Simulation summary

Fe<sub>2</sub>(TeO<sub>3</sub>)<sub>3</sub> (space group Pnma) / r2SCAN / net spin moment 0.00 μ_B/atom
barium silver sulfide Ba<sub>6</sub>AgS<sub>5</sub> (space group C2/m), (131) slab / r2SCAN+rVV10 / surface energy γ 0.46 J/m²
Pt2Cu (space group P-3m1) / r2SCAN / enthalpy of formation -0.12 eV atom⁻¹
Ag<sub>3</sub>SbS<sub>4</sub> (space group Pmn2<sub>1</sub>) / HSE06 / theoretical electronic band gap 1.33 eV